With r2SCAN, we obtain for F on N's site next to S on N's site in wurtzite GaN (P63mc) (net spin 1 μB at charge +2 and 0 μB at charge +1) (remark: one charge is never the lowest (negative U); the pair isn't bound at some charges; this method missed its lab check) a charge-state transition level (+2/+1) referenced to the VBM of 1.03 eV and a charge-state transition level (+2/+1) under the CBM of 1.34 eV.
With HSE06, we obtain for Mg on Si's site next to N on O's site in alpha-quartz SiO2 (P3221) (in its lowest form at each charge) (remark: not checked against measurements) a charge-state transition level (+2/+1) referenced to the VBM of 2.16 eV.
With DD-RSH-CAM, we obtain for sodium substituting for zirconium in zircon-type ZrSiO4 a charge-state transition level (+1/-1) referenced to the VBM of 2.03 eV, a charge-state transition level (+1/-1) under the CBM of 5.97 eV, a charge-state transition level (-1/-3) referenced to the VBM of 2.57 eV and a charge-state transition level (-1/-3) under the CBM of 5.43 eV.
Calculations on a carbon interstitial in c-Si (total magnetic moment 1 μB for q = +1 and 0 μB for q = 0) with HSE06 yield a charge-state transition level (+1/0) referenced to the VBM of 0.32 eV and a charge-state transition level (+1/0) under the CBM of 0.82 eV. Experiment gives Si (Fd-3m) a defect level above the valence band of 0.27 eV (for C, interstitial, donor, (+/0)) and a defect level below the conduction band of 0.9 eV (for C, donor (+/0), interstitial).
With HSE06, we obtain for Ag on Zr's site in ZrO2 (P42/nmc) (remark: less sure for a partly filled d or f shell; the host's gap may be too narrow) a charge-state transition level (+1/-2) referenced to the VBM of 1.78 eV and a charge-state transition level (+1/-2) under the CBM of 3.93 eV.
Calculations on Fe on Mo's site beside O on S's site in free-standing monolayer 2H-MoS2 with r2SCAN+rVV10 (remark: such values missed their lab check) yield a charge-state transition level (+1/0) referenced to the VBM of 0.31 eV, a charge-state transition level (+1/0) under the CBM of 1.46 eV, a position of the +1/0 defect transition level relative to E_vac of -5.85 eV, a charge-state transition level (0/-1) referenced to the VBM of 1.24 eV, a charge-state transition level (0/-1) under the CBM of 0.53 eV and a position of the 0/-1 defect transition level relative to E_vac of -4.92 eV.
With HSE06, we obtain for interstitial O in amorphous In-Ga-Zn-O with an In:Ga:Zn atomic ratio of 4:1:1 (site whose q = 0 relaxed structure is a peroxide, In–O distances 2.15 and 2.37 Å to one O and 2.15, 2.28 and 2.38 Å to its partner) (remark: a learned potential made the glass; not checked against measurements, and a related check on crystals missed; one site in one model; includes a lasting rearrangement of the glass) a charge-state transition level (0/-2) referenced to the VBM of 1.38 eV.
With HSE06, we obtain for Nb on Si's site in Si2CN4 (Aea2) (remark: less sure for a partly filled d or f shell; the carriers may be the host's own; a charge may not be stable; the host's gap may be too narrow; this method missed its lab check) a charge-state transition level (-1/-2) referenced to the VBM of 5.10 eV and a charge-state transition level (-1/-2) under the CBM of 0.69 eV.
Calculations on Al on Pb's site in galena (PbS) (Fm-3m) with HSE06 + a hydrogenic model with r2SCAN's band mass (remark: spin-orbit coupling matters here, and is left out; this method missed its lab check) yield a charge-state transition level (+1/0) referenced to the VBM of 0.80 eV and a charge-state transition level (+1/0) under the CBM of 0.00 eV.
With G₀W₀@r2SCAN + r2SCAN relaxation energies, we obtain for Ag on Mg's site in MgAl2O4 spinel (Fd-3m) (remark: less sure for a partly filled d or f shell; the host's gap may be too narrow; not converged with the cell's size; not checked against measurements) a charge-state transition level (0/-1) referenced to the VBM of 3.35 eV.
With HSE06, we obtain for Mg on Sc's site in cubic Sc2O3 (Ia-3) (on the Sc site with 6 O neighbours at a mean 2.12 Å, net spin 2 μB at charge +1 and 1 μB at charge 0) (remark: the same atoms are lower as another defect; the host itself traps this carrier about as well) a charge-state transition level (+1/0) referenced to the VBM of 0.52 eV and a charge-state transition level (+1/0) under the CBM of 5.19 eV.
With rev-vdW-DF2, we obtain for a single hydrogen atom adsorbed on a suspended TiS3 monolayer (remark: a carrier spreads over the cell; the same atoms are lower as another defect; such values missed their lab check) a charge-state transition level (0/-1) referenced to the VBM of 0.48 eV, a charge-state transition level (0/-1) under the CBM of -0.18 eV and a position of the 0/-1 defect transition level relative to E_vac of -5.10 eV.
With r2SCAN with HSE06 band edges, we obtain for silver substituting for hafnium in HfZrO4 (P-1) (alloy with an ordered atomic arrangement) (remark: less sure for a partly filled d or f shell; the host's gap may be too narrow) a charge-state transition level (+1/-1) referenced to the VBM of 1.17 eV, a charge-state transition level (+1/-1) under the CBM of 4.21 eV, a charge-state transition level (-1/-2) referenced to the VBM of 2.23 eV, a charge-state transition level (-1/-2) under the CBM of 3.15 eV, a charge-state transition level (-2/-3) referenced to the VBM of 2.96 eV and a charge-state transition level (-2/-3) under the CBM of 2.42 eV.
With DD-RSH-CAM, we obtain for a boron interstitial in ceria (CeO2) (remark: r2SCAN misplaces the host's 4f levels; a lower state may be missing; this method missed its lab check) a charge-state transition level (+3/+2) referenced to the VBM of 3.00 eV, a charge-state transition level (+3/+2) under the CBM of 2.13 eV, a charge-state transition level (+2/+1) referenced to the VBM of 3.40 eV and a charge-state transition level (+2/+1) under the CBM of 1.74 eV.
Calculations on Mg on Se's site in free-standing monolayer 2H-WSe2 with HSE06 (remark: such values missed their lab check) yield a charge-state transition level (+1/0) referenced to the VBM of 0.43 eV, a charge-state transition level (+1/0) under the CBM of 1.64 eV, a position of the +1/0 defect transition level relative to E_vac of -5.04 eV, a charge-state transition level (0/-1) referenced to the VBM of 1.68 eV, a charge-state transition level (0/-1) under the CBM of 0.40 eV and a position of the 0/-1 defect transition level relative to E_vac of -3.80 eV.
With HSE06 on r2SCAN geometries, we obtain for Mo interstitial in a-ZrSiO4 (averaged over the lowest-energy site in each cell) (remark: not checked against measurements; a learned potential made the glass) a charge-state transition level (+5/+4) referenced to the VBM of 2.33 eV, a charge-state transition level (+4/+3) referenced to the VBM of 2.60 eV, a charge-state transition level (+3/+2) referenced to the VBM of 2.83 eV, a charge-state transition level (+2/+1) referenced to the VBM of 4.09 eV and a charge-state transition level (+1/0) referenced to the VBM of 4.23 eV.